Calculated properties

tetragonal AgZn2AlS4 [I-42m] by r2SCAN -> 298 K rms displacement ⟨u_c²⟩^(1/2) of silver atoms 0.147 Å, root-mean-square displacement of silver perpendicular to the c axis at 298 K 0.142 Å, 298 K rms displacement ⟨u_c²⟩^(1/2) of zinc atoms 0.112 Å, root-mean-square displacement of zinc perpendicular to the c axis at 298 K 0.108 Å, 298 K rms displacement ⟨u_c²⟩^(1/2) of aluminum atoms 0.089 Å, root-mean-square displacement of aluminum perpendicular to the c axis at 298 K 0.094 Å
delafossite LuAgO2 by r2SCAN -> mean LO phonon frequency ω_LO 58 meV
MgZn3Se4 [P-43m] by r2SCAN -> slope of ω(P) for the highest-energy phonon 7.6 cm-1/GPa, Grüneisen constant of the highest-frequency vibration 1.53, lowest mode gamma of vibrations at 50 cm-1 or higher -1.4, bulk modulus B 61 GPa
CuRhGeS4 [Imma], at 300 K by r2SCAN -> cubic force at classical thermal amplitudes (% of harmonic) 15, percentage contribution of four-phonon processes to the scattering of heat-carrying phonons 7, 100 × κ_C/(κ_P + κ_C) 2
orthorhombic TlMo2O2Cl7 [Pmmn] by r2SCAN+U+rVV10 -> centroid of the Tl-projected phonon DOS 34 1/cm, centroid of the Mo-projected phonon DOS 213 1/cm, centroid of the O-projected phonon DOS 432 1/cm, centroid of the Cl-projected phonon DOS 183 1/cm
orthorhombic C4H14F5InN2 [Ibam], conduction-band electrons by HSE06+SOC -> maximum power factor per unit relaxation time (PF/τ) at 300 K 6.4 ×10¹⁰ W/(m K² s), maximum power factor per unit relaxation time (PF/τ) at 600 K 16 ×10¹⁰ W/(m K² s), maximum power factor per unit relaxation time (PF/τ) at 900 K 24 ×10¹⁰ W/(m K² s)
perovskite LaRhO3 by HSE06 -> clamped-ion dielectric permittivity ε(∞) 6.51, refraction index 2.55, refractive index anisotropy (Δn) 0.051, reflectivity below the band gap 0.191, electronic polarisability 9.69 Å³ per formula unit
tetragonal GaSnMoO6 [P42nm], at a temperature of 600 K by r2SCAN+U -> median phonon MFP for thermal transport 20 nm, thermal-conductivity-weighted median phonon group velocity 3.8 km s⁻¹, median heat-carrier lifetime 4.2 ps
NiMn2Ti3(PO4)6 [R3], at 300 K by r2SCAN+U -> cubic force at classical thermal amplitudes (% of harmonic) 13, percentage contribution of four-phonon processes to the scattering of heat-carrying phonons 15, 100 × κ_C/(κ_P + κ_C) 31
orthorhombic ordered Mg0.75Hg0.25O [Pmn21] by r2SCAN -> largest longitudinal component of the piezoelectric stress tensor in any direction 1.34 C/m2, piezoelectric coefficient d_33 maximized over crystal orientation 15.1 pC/N, maximum piezoelectric strain constant in shear 20.9 pC/N, unsigned hydrostatic piezo coefficient d_h 0.1 pC/N, longitudinal piezoelectric g constant maximised over direction 130 mV m/N, max. thickness-mode k² 10.6 %
orthorhombic Na2AgSb [Cmcm] by r2SCAN+rVV10 -> per-axis rms displacement of Na atoms from equilibrium at 298 K 0.164 Å, per-axis rms displacement of Ag atoms from equilibrium at 298 K 0.144 Å, per-axis rms displacement of Sb atoms from equilibrium at 298 K 0.116 Å
α-BP3N6 by r2SCAN -> clamped-ion dielectric permittivity ε(∞) 4.28, lattice contribution to the static dielectric constant 3.64, refraction index 2.07, refractive index anisotropy (Δn) 0.067, reflectivity below the band gap 0.121, electronic polarisability 11.9 Å³ per formula unit
hexagonal GaTe [P63/mmc] by HSE06+SOC -> intrinsic conductivity per unit relaxation time (σ/τ) at T = 600 K 0.0022 ×10¹⁸ per Ω m s, intrinsic conductivity per unit relaxation time (σ/τ) at T = 900 K 0.051 ×10¹⁸ per Ω m s
YbHCl [P4/nmm] by r2SCAN -> energy above the convex hull 0.0 meV/atom, energy of cohesion 3.58 eV per atom, ρ 7.17 g cm⁻³, ΔE_f with SOC -1.665 eV per atom; vs measured: density 6.875 g/cm³ (PbFCl type (matlockite), single crystal, X-ray density, single-crystal X-ray diffraction)
rhombohedral ZnTe6O13 [R-3], at a temperature of 300 K by r2SCAN -> a-axis κ_ph within one 100 nm crystallite 1.2 W/m-K, lattice thermal conductivity along the b axis within a single 100 nm grain 1.2 W/m-K, κ_L along c in a single 100 nm grain 0.91 W/m-K
orthorhombic MoO2Cl2·H2O [Pmn21] by r2SCAN+rVV10 and r2SCAN -> peak center of the strongest Raman line 771 1/cm, percent of the area under the Raman spectrum due to the strongest band 48, scattering efficiency of the strongest Raman line 2600 ×10⁻⁹ per cm per sr, sum of the scattering efficiencies of all Raman lines 5400 ×10⁻⁹ per cm per sr, mean ε_∞ 3.57
orthorhombic Cu3TaTe2S2 [Cmm2] by r2SCAN -> specific isochoric heat capacity c_v at T = 298 K 0.270 J/g·K
tetragonal YbClF [P4/nmm], at a temperature of 300 K by r2SCAN -> phonon frequency below which 50% of the heat is carried 48 1/cm, phonon frequency below which 90% of the heat is carried 259 1/cm
monoclinic Eu(SCN)2 [C2/c] by r2SCAN and HSE06 -> position of the strongest infrared absorption band 2074 1/cm, band strength A of the most intense IR absorption 1486 km/mol, total IR intensity 2892 km/mol, highest infrared-active longitudinal optical mode frequency 2107 1/cm
AgCd2AlTe4 [I-42m] by r2SCAN+rVV10 and r2SCAN -> elastic constant C11 59.0 GPa, elastic constant C12 39.3 GPa, elastic constant C13 40.3 GPa, elastic constant C33 56.6 GPa, elastic constant C44 20.9 GPa, elastic constant C66 20.9 GPa
orthorhombic ZrZnGaAl [Pmmm] by r2SCAN -> ρ(300 K) 7 μΩ·cm
tetragonal EuHCl [P4/nmm] by r2SCAN -> energy above the convex hull 0.0 meV/atom, energy of cohesion 3.71 eV per atom, ρ 5.61 g cm⁻³
trigonal ordered CdSe0.5S0.5 [P3m1], hole-type charge carriers by r2SCAN+SOC -> thermoelectric power at 300 K and a carrier density of 1e+18 cm⁻³ 451 μV/K, thermoelectric power at 300 K and a carrier density of 1e+19 cm⁻³ 263 μV/K, thermoelectric power at 300 K and a carrier density of 1e+20 cm⁻³ 126 μV/K, thermoelectric power at 300 K and a carrier density of 1e+21 cm⁻³ 46 μV/K
ThCr2Si2-type SrCo2Si2 by r2SCAN -> phonon energy at which the cumulative resistivity at 77 K reaches 50% of its total 14 meV
monoclinic ThCN [C2/m] by r2SCAN -> ε_s 20
monoclinic CaBi2O4 [C2/m] by r2SCAN+rVV10 and r2SCAN -> position of the strongest infrared absorption band 260 1/cm, band strength A of the most intense IR absorption 2071 km/mol, total IR intensity 6031 km/mol, highest infrared-active longitudinal optical mode frequency 575 1/cm
τ-Co23B6 by r2SCAN -> per-axis rms displacement of Co atoms from equilibrium at 0 K 0.040 Å, per-axis rms displacement of B atoms from equilibrium at 0 K 0.058 Å
tetragonal WO3 [P-421m] by r2SCAN -> ordinary refractive index 2.336, n_c 2.141; vs measured: WO3 (P21/c): refractive index 2.5 (single crystal, 298 K, mean of principal indices, modified Chaulnes method)
tetragonal TiNb3Ir4 [P4/mmm] by PBEsol+SOC -> superconducting gap Δ 0.96 meV, superconducting gap spread 82 %, λ_L 48 nm, coherence length 55 nm, Sommerfeld constant γ including the electron-phonon factor (1 + λ) 29 mJ/(K² mol of formula units), sum of the spin-up and spin-down DOS at the Fermi energy 0.78 per eV per atom
CsCl-type PbSe by r2SCAN+rVV10 -> NN Pb–Se separation 3.24 Å
tetragonal MgGaAlS4 [I-4] by r2SCAN -> per-axis rms displacement of Mg atoms from equilibrium at 298 K 0.114 Å, per-axis rms displacement of Ga atoms from equilibrium at 298 K 0.098 Å, per-axis rms displacement of Al atoms from equilibrium at 298 K 0.100 Å, per-axis rms displacement of S atoms from equilibrium at 298 K 0.104 Å
tetragonal Sr5Bi2O2 [P4/mmm], conduction-band electrons by HSE06+SOC -> thermoelectric power at 300 K and a carrier density of 1e+18 cm⁻³ -342 μV/K, thermoelectric power at 300 K and a carrier density of 1e+19 cm⁻³ -160 μV/K, thermoelectric power at 300 K and a carrier density of 1e+20 cm⁻³ -42 μV/K